DFT results

HISS gives a Si dangling bond (backed by two Si and one O) with added NH2 near the interface of HfO2/SiO2 on Si(001) (d = 0.5 Å into Si, interface 4: lower Si(001)/SiO2) (remark: one site in one model; shallow levels aren't counted; a lower structure may be missing; its depth differs with its charge) a q for all E_F within the Si band gap of 0.00 e.